crystal; symmetry; method; density [g/cm³]; energy above competing phases [meV/atom]; cohesive energy [eV/atom]; expt.
ThOSe; P4/nmm; r2SCAN meta-GGA; 9.42; -117; 6.99; density = 9.49 g/cm³ (PbFCl type, X-ray density, X-ray diffraction)